Simulation summary

Within harmonic transition-state theory on r2SCAN+rVV10//rev-vdW-DF2, AlH(CH3)2* + CoCl2* → AlH(CH3)2Cl* + CoCl* on CoAl(110) (Al/Co termination) (remark: the same calculation in rev-vdW-DF2 missed its lab check on barriers; the energy of spin polarization is rev-vdW-DF2's; the program warned about an electronic state; close to its periodic image, so may depend on the cell's size; may be too high, as its change with spin is borrowed; only an estimate, as no saddle converged; the slab's lower magnetic state isn't used; further bonds break past the saddle) is found to have a log10(k_f/s⁻¹) at 200 °C, per site at unit coverages of 8.5, a log10(k_f/s⁻¹) at 300 °C, per site at unit coverages of 9.1, a log10(k_f/s⁻¹) at 400 °C, per site at unit coverages of 9.4 and a log10 of the reverse rate constant in s⁻¹ at 300 °C, per site at unit coverages of 10.0.

the dissociation of Mo(N(CH3)2)4* into Mo(CH3NCH2)(N(CH3)2)3* and H* on Mo(110) with 24.0 preadsorbed B atoms per nm² (1.75 nm² cell) was studied in harmonic transition-state theory on r2SCAN+rVV10//rev-vdW-DF2 (remark: the same calculation in rev-vdW-DF2 missed its lab check on clean surfaces' barriers; the search may have missed a lower arrangement of the layer), where its log10 of the forward rate coefficient in s⁻¹ at 200 °C equals 4.5, its log10 of the forward rate coefficient in s⁻¹ at 300 °C equals 6.1, its log10 of the forward rate coefficient in s⁻¹ at 400 °C equals 7.1, its log10 of the reverse rate constant in s⁻¹ at 300 °C, per site at unit coverages equals -2.8 and its log₁₀ of the surface reaction probability per collision from the gas phase at 300 °C equals 0.0.

Within harmonic transition-state theory on rev-vdW-DF2, RhCl(PF3)2(ads) → Rh(PF3)2(ads) + Cl(ads) on Rh(111) at a Cl precoverage of 2.5 nm⁻² (1.57 nm² cell) (remark: this method missed its lab check on clean surfaces' barriers; it may split as it lands; may be too fast, as any rise to the separated fragments isn't counted) is found to have a log10 of the forward rate coefficient in s⁻¹ at 200 °C of 11.8, a log10 of the forward rate coefficient in s⁻¹ at 300 °C of 11.9 and a log10 of the forward rate coefficient in s⁻¹ at 400 °C of 12.1.

the reaction NiO(dmap)* → Ni(dmap)* + O* on Ni(111) (dmap: 1-dimethylamino-2-propoxide) was studied in harmonic transition-state theory on rev-vdW-DF2 (remark: this method missed its lab check on barriers), where its log10 of the forward rate coefficient in s⁻¹ at 200 °C equals 9.4, its log10 of the forward rate coefficient in s⁻¹ at 300 °C equals 10.0, its log10 of the forward rate coefficient in s⁻¹ at 400 °C equals 10.4 and its log10 of the reverse rate constant in s⁻¹ at 300 °C, per site at unit coverages equals 11.5.

Ta(CH3)3Cl* → Ta(CH3)3* + Cl* on the Al-terminated Al3Ta(110) surface was studied in harmonic transition-state theory on optB88-vdW//rev-vdW-DF2 (remark: the same calculation in rev-vdW-DF2 missed its lab check on barriers), where its log10 of the forward rate coefficient in s⁻¹ at 200 °C equals 8.1, its log10 of the forward rate coefficient in s⁻¹ at 300 °C equals 9.0, its log10 of the forward rate coefficient in s⁻¹ at 400 °C equals 9.6 and its log10 of the reverse rate constant in s⁻¹ at 300 °C, per site at unit coverages equals 10.5.

Within harmonic transition-state theory on r2SCAN+rVV10//rev-vdW-DF2, dissociation of adsorbed WOF4 into WOF3* and F* on Si-terminated t-WSi2(112) (tetragonal) (remark: the same calculation in rev-vdW-DF2 missed its lab check on barriers; the saddle is mainly another motion than the bond's breaking) is found to have a log10 of the forward rate coefficient in s⁻¹ at 200 °C of 13.0, a log10 of the forward rate coefficient in s⁻¹ at 300 °C of 13.1, a log10 of the forward rate coefficient in s⁻¹ at 400 °C of 13.1, a log10 of the reverse rate constant in s⁻¹ at 300 °C, per site at unit coverages of -10.3 and a log₁₀ of the surface reaction probability per collision from the gas phase at 300 °C of 0.0.

Within harmonic transition-state theory on RPBE//rev-vdW-DF2, the reaction CH3N* → CH2N* + H* on Ru/Si-terminated CsCl-type RuSi(110) is found to have a log10 of the forward rate coefficient in s⁻¹ at 200 °C of 3.6, a log10 of the forward rate coefficient in s⁻¹ at 300 °C of 5.2, a log10 of the forward rate coefficient in s⁻¹ at 400 °C of 6.4 and a log10 of the reverse rate constant in s⁻¹ at 300 °C, per site at unit coverages of 7.3.

the surface reaction Al(CH3CH(CH2)CH3)(Me-amd)(ads) → Al(Me-amd)(ads) + CH3CH(CH2)CH3(ads) on Al3Sc(111) (Al/Sc termination) (Me-amd: N,N'-dimethylacetamidinate) was studied in harmonic transition-state theory on rev-vdW-DF2 (remark: this method missed its lab check on barriers), where its log10 of the forward rate coefficient in s⁻¹ at 200 °C equals 1.5, its log10 of the forward rate coefficient in s⁻¹ at 300 °C equals 3.8, its log10 of the forward rate coefficient in s⁻¹ at 400 °C equals 5.4 and its log10 of the reverse rate constant in s⁻¹ at 300 °C, per site at unit coverages equals 8.7.